Formula	Space group	System	Method	Remark	Result
PbBi2SnO6	R3	(10-10) in-plane biaxial strain of -1%	RPBE	-	hole effective mass (harmonic mean over directions) 1.311 m₀
TaMo2ReS8	Pmm2	-	r2SCAN+D3(BJ)	-	hole effective mass (harmonic mean over directions) 0.734 m₀
Li2TaNbO6	Amm2	+4.5% biaxial strain in the (100) plane, other dimensions held	DFT-PBEsol	doubtful	hole effective mass (harmonic mean over directions) 3.999 m₀
SnSiO4	Pmn21	+1% biaxial strain in the (001) plane	DFT-PBE	-	hole effective mass (harmonic mean over directions) 1.761 m₀; strain energy 2.181 meV/atom; average in-plane stress (σxx + σyy)/2 (tensile > 0) 3.554 GPa
Bi2Te2Se	R3m	-	PBE+D3(BJ)	-	hole effective mass (harmonic mean over directions) 0.098 m₀
GeSi2O6	C2	-	DFT-PBE	doubtful	hole effective mass (harmonic mean over directions) 3.449 m₀
SnSi4Ge5	I-4	uniaxial strain ε = -1% along [001]	AM05	-	hole effective mass (harmonic mean over directions) 0.143 m₀
α-beryllium dichloride	-	+2% biaxial strain in (100), no Poisson relaxation	rVV10	-	hole effective mass (harmonic mean over directions) 2.851 m₀; strain energy 2.755 meV/atom; average in-plane stress (σxx + σyy)/2 (tensile > 0) 0.977 GPa
ScIn3O6	Cm	-	mBJ	doubtful	hole effective mass (harmonic mean over directions) 2.165 m₀
alpha-Cs3Sb2Cl9	P321	at 8 GPa	DFT-PBEsol	-	hole effective mass (harmonic mean over directions) 0.719 m₀
InAl2As2Sb	Imm2	-	PBE+D3(BJ)	doubtful	hole effective mass (harmonic mean over directions) 0.414 m₀
SnO	Pmn21	-1% uniaxial strain along [001]	revPBE+D3(BJ)	doubtful: it relaxed to a cell whose proportions differ from the given one's by over 8%	hole effective mass (harmonic mean over directions) 1.013 m₀; strain energy 0.179 meV/atom; uniaxial stress (tension positive) -0.316 GPa
Li2CdTa2O7	I4/mmm	-	DFT-PBEsol	doubtful	hole effective mass (harmonic mean over directions) 1.928 m₀
TaNb2AsO10	Pm	under 12 GPa pressure	DFT-r2SCAN	-	hole effective mass (harmonic mean over directions) 1.579 m₀
KYHf2O6	Amm2	-	DFT-r2SCAN	-	hole effective mass (harmonic mean over directions) 1.570 m₀
Sn3PtS6Se2	Cm	-	DFT-PBEsol	-	hole effective mass (harmonic mean over directions) 0.595 m₀
Cs3ZnCl5	I4/mcm	+1% uniaxial strain along [100]	DFT-PBEsol	doubtful	hole effective mass (harmonic mean over directions) 2.165 m₀
monoclinic hafnium dioxide	P2_1/c	(001) in-plane biaxial strain of +2%	DFT-PBEsol	-	hole effective mass (harmonic mean over directions) 2.268 m₀
Ba3SrTa2O9	P6_3/mmc	-	optB88-vdW	-	hole effective mass (harmonic mean over directions) 2.388 m₀
Ge2SSe	-	sheet	AM05	-	hole effective mass (harmonic mean over directions) 0.348 m₀
GeSn2ZnO4	Imm2	under 3 GPa pressure	rev-vdW-DF2	-	hole effective mass (harmonic mean over directions) 0.990 m₀
Zn3SeTe2	P3m1	-	DFT-r2SCAN	-	hole effective mass (harmonic mean over directions) 0.298 m₀
Hf2ZrSnO8	Pmm2	-	DFT-PBEsol	doubtful	hole effective mass (harmonic mean over directions) 1.473 m₀
Zr3N2O3	Cmcm	+2.4% biaxial strain in the (001) plane, other dimensions held	DFT-PBE	-	hole effective mass (harmonic mean over directions) 0.992 m₀; strain energy 19.79 meV/atom; average in-plane stress (σxx + σyy)/2 (tensile > 0) 8.827 GPa